Calculated properties

crystal; system; method; remark; formation energy with the chemical potential set to half the energy of a free O2 molecule [eV]
θ-aluminium oxide; neutral vacancy on the O sublattice (on the site with bonds of Al 1.75, Al 1.87, Al 1.87 Å), net charge 0; RPA+ on r2SCAN's orbitals; this method missed its lab check; 7.09